Calculated properties

Q: What does rSCAN give for CoAuCu (space group P3m1) (at 7.5 GPa)?
A: The D(E) averaged from about 0.2 eV below to about 0.2 eV above EF is 0.578 states/eV per atom and the maximum spin magnetic moment on a single atom is 1.976 μB.

Task: estimate the GGA-PBEsol result for Pb4CGe3 (space group Amm2).
Answer: D(E) averaged from about 0.2 eV below to about 0.2 eV above EF 0.269 states/eV per atom